When Nb2CSi (Pmmn) is calculated with vdW-DF, the electronic DOS in a window of about ±0.2 eV centered on the Fermi energy is 0.595 states/eV per atom. We ran DFT (PBE) on TaSiCSn (Pmm2) (-1.5% uniaxial strain along [001]) and found that its electronic DOS in a window of about ±0.2 eV centered on the Fermi energy is 0.647 states/eV per atom. We ran DFT (PBEsol) on In3Ag3Au2 (Pmm2) (under uniaxial strain of -4.5% in the [100] direction, other dimensions fixed) and found that its electronic DOS in a window of about ±0.2 eV centered on the Fermi energy is 0.270 states/eV per atom and its uniaxial stress (tension positive) is -6.491 GPa. When TiNb5 (P2/m) is calculated with DFT (PBE), the electronic DOS in a window of about ±0.2 eV centered on the Fermi energy is 1.456 states/eV per atom. When InNa3 (Fm-3m) is calculated with DFT (PBEsol), the electronic DOS in a window of about ±0.2 eV centered on the Fermi energy is 0.570 states/eV per atom and the average electron speed at the Fermi level is 6.376 10⁵ m/s. When Ta (Fm-3m) is calculated with DFT (LDA), the electronic DOS in a window of about ±0.2 eV centered on the Fermi energy is 1.181 states/eV per atom and the average electron speed at the Fermi level is 5.952 10⁵ m/s. When VAlAs2Br2 (I-4m2) ((001)-plane biaxial strain: +2%) is calculated with DFT (PBE) (remark: doubtful), the electronic DOS in a window of about ±0.2 eV centered on the Fermi energy is 1.050 states/eV per atom. We ran WC on Zr6BSnSi (P-6) and found that its electronic DOS in a window of about ±0.2 eV centered on the Fermi energy is 0.721 states/eV per atom. When Nb2Ti2CN3 (Pmmm) is calculated with DFT (r2SCAN), the electronic DOS in a window of about ±0.2 eV centered on the Fermi energy is 0.386 states/eV per atom. We ran vdW-DF-C09 on AlCuCaSb2 (P3m1) (+1.5% equibiaxial strain in (0001), other strain components zero) and found that its electronic DOS in a window of about ±0.2 eV centered on the Fermi energy is 0.073 states/eV per atom, its E_strained − E_unstrained is 5.060 meV per atom and its average in-plane normal stress (+ tensile, − compressive) is 2.056 GPa. We ran DFT (PBE) on Pb6Cr2Mo (C222) (remark: not the ground state; doubtful) and found that its electronic DOS in a window of about ±0.2 eV centered on the Fermi energy is 0.635 states/eV per atom, its spin polarization near the Fermi level is 18.74 % and its largest atomic spin magnetic moment is 3.913 Bohr magnetons. We ran DFT (PBE) on InBSb2 (R3m) and found that its electronic DOS in a window of about ±0.2 eV centered on the Fermi energy is 0.179 states/eV per atom and its average electron speed at the Fermi level is 4.340 10⁵ m/s. We ran DFT (r2SCAN) on ordered In0.5Ga0.5Sb (R-3m) and found that its electronic DOS in a window of about ±0.2 eV centered on the Fermi energy is 0.578 states/eV per atom and its average electron speed at the Fermi level is 8.820 10⁵ m/s. When PbGeNAs (P3m1) (constrained to the PbTiNAs lattice) is calculated with DFT (r2SCAN), the electronic DOS in a window of about ±0.2 eV centered on the Fermi energy is 0.310 states/eV per atom and the average electron speed at the Fermi level is 9.430 10⁵ m/s. When CdVTi (I4mm) is calculated with DFT (PBEsol), the electronic DOS in a window of about ±0.2 eV centered on the Fermi energy is 1.026 states/eV per atom and the average electron speed at the Fermi level is 2.493 10⁵ m/s. When AlAg (Cmmm) is calculated with DFT (PBEsol), the electronic DOS in a window of about ±0.2 eV centered on the Fermi energy is 0.270 states/eV per atom and the average electron speed at the Fermi level is 10.23 10⁵ m/s.